Calculated properties

Co23B6 (space group Fm-3m), Al substituting for Co (next to 12 Co), 1 in 23 / r²SCAN / DOS within ~0.4 eV of EF: 0.815 states/eV per atom / spin polarisation in the vicinity of the Fermi level: -54.57 % / total magnetic moment per cell: 31.75 μB / maximum spin magnetic moment on a single atom: 2.221 μB
SiTe2, tin on the silicon site in a sheet, sublattice concentration 1/8 / HSE (remark: doubtful: it includes the strain energy of another functional's geometry) / ΔE_sub: -0.06 eV
Zn2BaSb2(10-11) slab (space group P-3m1), film 10.5 angstroms in thickness / r²SCAN / surface energy: 0.29 J/m2
MnPd4 (space group I4/m) / HSE (remark: not the ground state) / calculated band-gap energy: 0.00 eV
Pd6WMg (space group P4/mmm), neutral palladium vacancy (next to 2 Mg, 8 Pd and 2 W), 32 atoms per supercell / HSE / DOS within ~0.4 eV of EF: 0.313 states/eV per atom
Al2GaZnMg (space group I4mm), mercury on the aluminum site, sublattice concentration 1/10 / N12 / DOS within ~0.4 eV of EF: 0.244 states/eV per atom
Zn3BeSe4(11-20) slab (space group R3m), film 5.8 angstroms in thickness / r2SCAN+rVV10 / surface energy: 0.57 J/m2
V3KRb2Cl18 (space group Imm2) / WC (remark: doubtful: it includes the strain energy of another functional's geometry) / E_form: -1.46 eV per atom
PtCoSr2O6 (space group I4/m) / HSE / maximum spin magnetic moment on a single atom: 2.316 μB
Fe13Ge3 (space group Pm-3m), gold on the iron site (site 2 of 4), sublattice concentration 1/26 / r²SCAN / DOS within ~0.4 eV of EF: 0.757 states/eV per atom / spin polarisation in the vicinity of the Fermi level: -53.28 % / maximum spin magnetic moment on a single atom: 2.875 μB
LaCo4B (space group P6/mmm) / HSE (remark: doubtful: it relaxed to a cell whose proportions differ from the given one's by over 8%) / DOS within ~0.4 eV of EF: 0.372 states/eV per atom / spin polarisation in the vicinity of the Fermi level: -8.31 % / maximum spin magnetic moment on a single atom: 2.138 μB
MgSiPAs (space group I212121) / MN12-SX / directionally averaged hole effective mass (harmonic mean): 0.346 mₑ
Co3Fe (space group Pm-3m) / AM05 / net magnetic moment μ: 1.84 μ_B/atom
HgMgS2(110) slab (space group Pmc2_1), film 10.6 angstroms in thickness / HSEsol / CBM depth below vacuum: 4.15 eV
Ir4Mn (space group I4/m) / HSEsol (remark: not the ground state) / net magnetic moment μ: 0.75 μ_B/atom
Zr7C2N5 (space group P-1) / r2SCAN+D3(BJ) / DOS within ~0.4 eV of EF: 0.287 states/eV per atom
Cd3O2S(010) slab (space group Cc), film 11.3 angstroms in thickness / r²SCAN / CBM depth below vacuum: 5.24 eV
Zr4GeSi(101) slab (space group P4/mcc), film 8.3 angstroms in thickness / HISS / work function Φ: 3.33 eV
Co3Zn (space group P-6m2), neutral Co vacancy (next to 9 Co and 3 Zn), 36-atom cell / r²SCAN / mean radial displacement of the defect's first coordination shell (positive outward): -0.041 Å / maximum displacement of a host atom from its unrelaxed position: 0.056 Å
GaAuSe2(101) slab (space group P4_2/m), film 8.8 angstroms in thickness / LDA / VBM depth below vacuum: 6.06 eV
UOS (space group P4/nmm), arsenic on the sulfur site, sublattice concentration 1/8 / r²SCAN / total magnetic moment per cell: 15 μB / maximum spin magnetic moment on a single atom: 1.971 μB
PdIrCoY4 (space group P2/m) / vdW-DF-C09 / DOS within ~0.4 eV of EF: 0.599 states/eV per atom
GaAlNSb (space group Cc), (010) surface, 7.5 Å film / optB88-vdW (remark: doubtful: it includes the strain energy of another functional's geometry) / surface energy: 0.66 J/m2
PtCu4Ga (space group P-3m1), (10-10) surface, 7.2 Å film / SG4 (remark: doubtful: it includes the strain energy of another functional's geometry) / surface energy: 1.32 J/m2
La2Ir3AgGa4 (space group P-4m2), neutral Ga vacancy (site 2 of 3), 30-atom cell / GGA-PBEsol / DOS within ~0.4 eV of EF: 0.634 states/eV per atom
Ca3Ru4Ge4 (space group I-43m), Si substituting for Ge, 1 in 12 / HSE / ΔE_sub: -0.45 eV
Ni2PtFe (space group P4/mmm), neutral iron vacancy, 32-atom cell, μi = μi(pure element) / GGA-PBEsol / formation energy E_f: 1.54 eV
SnSr2O4 (space group P4_2/ncm), lead on the strontium site, sublattice concentration 1/8 / HSE / ΔE_sub: 4.15 eV
Ag3Au2Pd2 (space group C2/m) / MS-B86bl (remark: doubtful: it includes the strain energy of another functional's geometry) / E_form: -0.08 eV per atom
SrI2 (space group R-3m), two-dimensional structure, 3-layer / r2SCAN+D4 / calculated Eg^dir: 4.843 eV
ScBaAs(101) slab (space group P4/nmm), film 7.9 angstroms in thickness / BEEF-vdW / DOS within ~0.2 eV of EF: 1.251 states/eV per atom
SnAg4 (space group I4/m) / SevenNet-l3i5 (machine-learned potential) / atomic volume: 19.2 A^3/atom